Computed values

| compound | space group | system | method | remark | result |
|---|---|---|---|---|---|
| HfO<sub>2</sub>(-111) (monoclinic, fluorinated, F coverage 18.3 nm⁻²) | - | surface Hf atom (bonded to 3 O, 4 F and H; 2.2 Å below the adsorbate-free surface's top heavy atom) beside intact adsorbed ZnEt2, coverage 0.76 per nm² | r²SCAN+rVV10 | the surface is metastable, as it has a lower form; a bond of the surface opens | shortest Hf–O bond length 1.96 Å; longest Hf–O bond length 2.25 Å; shortest Hf–F bond length 2.03 Å; longest Hf–F bond length 2.37 Å; length of the Hf–H bond 2.31 Å |
| fluorine substituting for oxygen in amorphous InGaZnO<sub>4</sub> generated with a cooling rate of 270 K/ps | - | mean over sites | HSE | a learned potential made the glass; not checked against measurements; the sites that gave a value needn't be typical | Fermi level, counted upwards from the conduction band minimum, at which the ion takes two electrons and parts into a neutral O vacancy and a distant ion (charge +1) 0.52 eV |
| In-Ga-Zn oxide (amorphous, 5:1:6 metal atomic ratio) | - | O atom (bonded to 2 In and 1 Zn; to 3 In and 1 Zn without the defect; 3.10 Å from the defect) at an O vacancy with one H 2.0 Å away (charge -1; as H on metal; the missing O was bonded to 1 In, 1 Ga and 1 Zn; the metals nearest to the vacant site are Zn at 1.6 Å, Ga at 1.7 Å, In at 2.3 Å, Zn at 3.4 Å and In at 3.4 Å) | r²SCAN | not checked against measurements; a learned potential made the glass; it may ionize in a larger cell; metals trap two of the electrons, and in HSE06 such forms are almost never as stable as charge +1; without the cell's charged background, about 0.2 eV higher per unit of positive charge; with the core hole its sign may differ | initial-state O 1s core-level binding energy shift relative to the O average in the defect-free film -0.88 eV; change in the atom's initial-state O 1s binding energy on introducing the defect -0.40 eV |
| Ag diffusion along the coincidence interface of Cu(111) with N-terminated TiN(111) | - | matched at 4:3 surface cells, rotated by 30°, TiN strained by -2.4% and -2.4% | r²SCAN | this method missed its lab check; an idealized interface | E<sub>m</sub> of the Ag–vacancy complex on Cu sites, ∥ [-101] 0.80 eV; E<sub>m</sub> of the Ag–vacancy complex on Cu sites, ∥ [1-21] 0.80 eV |
| an O vacancy with added S near the interface of amorphous Al2O3 on amorphous InGaZnO4 | - | 0.2 Å into the amorphous InGaZnO4 from interface 1 | r²SCAN | one site in one model; a lower structure may be missing; the passivant doesn't stay bonded at the defect; includes a wider rearrangement of the stack; an unsure charge correction; its depth differs with its charge; not checked against measurements | passivation energy referenced to crystalline orthorhombic S<sub>8</sub>, negative when exothermic, with E<sub>F</sub> at mid-gap of amorphous InGaZnO<sub>4</sub> -1.16 eV; H<sub>2</sub>S passivation energy with H<sub>2</sub> as by-product, negative when exothermic, Fermi level mid-gap in amorphous InGaZnO<sub>4</sub> -0.88 eV |
| Co on Mo's site beside O on S's site in free-standing monolayer 2H-MoS2 | - | - | rev-vdW-DF2 | not checked against measurements | association energy for neutral defects (positive = bound) 0.34 eV |
| silica | P4<sub>1</sub>2<sub>1</sub>2 | α-cristobalite structure, in tension along [001], other stresses relaxed | r²SCAN | past the first instability in r2SCAN | lowest vibrational frequency of a small supercell strained 10% in tension (rigid translations removed, imaginary shown as negative) -2.04 THz; lowest vibrational frequency of a small supercell strained 12.5% in tension (rigid translations removed, imaginary shown as negative) -2.43 THz; lowest vibrational frequency of a small supercell strained 15% in tension (rigid translations removed, imaginary shown as negative) -2.61 THz; lowest vibrational frequency of a small supercell strained 17.5% in tension (rigid translations removed, imaginary shown as negative) -2.58 THz; lowest vibrational frequency of a small supercell strained 30% in tension (rigid translations removed, imaginary shown as negative) -2.98 THz; lowest vibrational frequency of a small supercell strained 50% in tension (rigid translations removed, imaginary shown as negative) -4.22 THz |
| amorphous SiO2 on β-Ga2O3(-201) | - | Ga atom (bonded to 4 O at 1.78 to 2.08 Å; 4.5 Å from the defect's centre; 1.2 Å into the β-Ga2O3 from the interface) at interstitial H (charge +1; 0.3 Å into the β-Ga2O3 from the interface) in a stack | r²SCAN ΔSCF on HSE06 geometries | atoms' shifts narrowly missed their lab check; one small model of the interface; a lower structure may be missing | Ga 2p core-level shift (CLS) relative to the mean line inside the defect-free β-Ga<sub>2</sub>O<sub>3</sub> 0.82 eV |
| indium phosphide | - | S<sub>P</sub>–C<sub>P</sub> pair, charge 0, atom: C with 4 In at 2.21 to 2.24 Å, part of the defect | r²SCAN | - | ground-state Bader charge of C -1.15 e |
| polar orthorhombic (Pca21) ZrO2 with Er on 6.25% of the cation sites and compensating vacancies on 1.56% of the O sites | - | (111) film at -2% biaxial strain, one quasi-random Zr30Er2O63 cell, uniform polarization reversal with the polar and spacer layers swapping roles | HSE06 on r²SCAN+rVV10 geometries | not checked against measurements | switching barrier E<sub>b</sub> 29.8 meV per formula unit |
| 4H-silicon carbide | - | V<sub>Si</sub>–Mg<sub>Si</sub> pair, on the quasi-cubic site of Si and the quasi-cubic site of Si, net spin 1 μB at charge -1 and 2 μB at charge -2, in a metastable form at charge -2 | DD-r²SCAN | the same atoms are lower as another defect; may be a broken-symmetry spin state; the spin is unsure; the pair isn't bound at some charges; such values missed their lab check | E<sub>em</sub>^vert (e⁻ capture, initial q = -1) 1.20 eV; vertical photoionization energy for electron emission from charge state -2 2.41 eV; vertical emission energy for radiative hole capture at charge state -2 1.09 eV; optical ionization energy (vertical) for hole detrapping from charge -1 2.31 eV |
| In-Ga-Zn oxide (amorphous, 4:1:1 metal atomic ratio) | - | O atom (bonded to 3 In and 1 Zn; 3.96 Å from the defect) at interstitial H (charge -1; as a hydroxyl; nearest metals In at 2.6 Å, In at 2.7 Å, In at 2.7 Å, In at 3.0 Å and In at 3.1 Å) | HSE06 on r²SCAN geometries | such values missed their lab check; a learned potential made the glass; it may ionize in a larger cell; metals trap two of the electrons, and in HSE06 such forms are almost never as stable as charge +1 | C_Q(¹⁷O) -1.44 MHz |